Calculated properties

Crystal, Symmetry, Case, experiment, Method, Result
Cd2Hg2SeS3, Cm, -, -, DFT-r2SCAN, a 7.317 Å; cell length b 4.231 Å; lattice parameter c 13.78 Å; density ρ 6.236 g/cc; mean nearest-neighbor separation 2.574 Å; S–neighbour distance averaged over the 4 closest atoms 2.567 Å
SrPdTe, P-6m2, "neutral Pd-on-Te antisite (site 1 of 2), 36-atom cell", -, DFT-r2SCAN, "near-Fermi-level density of states (DOS, window half-width ≈ 0.4 eV) 0.105 states/eV per atom"
Pd2Al, "Pnma, orthorhombic", -, -, DFT-r2SCAN, "near-Fermi-level density of states (DOS, window half-width ≈ 0.4 eV) 0.342 states/eV per atom"
tetragonal Nb4N3, -, -, "a = 4.386, c = 8.683 Å (γ)", DFT-r2SCAN, a 4.396 Å; lattice parameter c 8.616 Å
ScIrCoGa, "F-43m, cubic", "niobium atom occupying a scandium lattice site, 1/8 substitution", -, DFT-r2SCAN, substitution energy 0.00 eV
Ag2Au2AsF, "Fdd2, orthorhombic", "(010) surface, slab thickness = 7.1 Å", -, DFT-PBEsol, γ_surf 0.16 J/m2
LaIr4Se8, "R-3m, rhombohedral", "bromine atom occupying a selenium lattice site (site 1 of 2), 1/16 substitution", -, DFT-PBEsol, "near-Fermi-level density of states (DOS, window half-width ≈ 0.4 eV) 0.306 states/eV per atom"
La2Sc2In2O, "I4/mmm, tetragonal", "lead atom occupying an indium lattice site, 1/10 substitution", -, DFT-PBEsol, "near-Fermi-level density of states (DOS, window half-width ≈ 0.4 eV) 0.712 states/eV per atom"
BaLaSi2, "Cmcm, orthorhombic", -, -, DFT-PBEsol, formation energy from the elements -0.65 eV per atom
Sr2WAgO6, "C2/m, monoclinic", "neutral vacant strontium site, 30-atom supercell, referenced to the pure elements", -, DFT-r2SCAN, formation energy E_f 7.89 eV
BeCdSn2As4, "I-4, tetragonal", "(100) surface, slab thickness = 11.6 Å", -, DFT-PBEsol, conduction band minimum below the vacuum level 4.13 eV
PdGaF6, "P-1, triclinic", "(010) surface, slab thickness = 7.5 Å", -, DFT-PBEsol, calculated electronic band gap 0.00 eV